Within optB88-vdW on rev-vdW-DF2 geometries, an ordered monolayer of the thiol C12H23F3S (R-SH → RS* + ½ H2, R = 12,12,12-trifluorododecyl) on (111) face of bare nickel (grafting density 4.81 molecules/nm², 1 per simulation cell) (remark: not checked against measurements; uncertain by about 0.2 μB) is found to have a change in the ferromagnetic slab's spin moment on coating of -0.5 μB per molecule.
Within rev-vdW-DF2, an ordered monolayer of the thiol C11H25NS (R-SH → RS* + ½ H2, R = 11-aminoundecyl) on (0001) face of bare cobalt (grafting density 4.76 molecules/nm², 1 per simulation cell) (remark: not checked against measurements; uncertain by about 0.2 μB) is found to have a change in the ferromagnetic slab's spin moment on coating of -0.7 μB per molecule.